DFT results

LDA predicts that Ti7NbN8 [R-3m] has a density of states within about 0.4 eV of the Fermi level of 0.422 states/eV per atom.
r2SCAN gives NbW3Mo2 [P4/mmm, No. 123] a density of states within about 0.4 eV of the Fermi level of 0.452 states/eV per atom.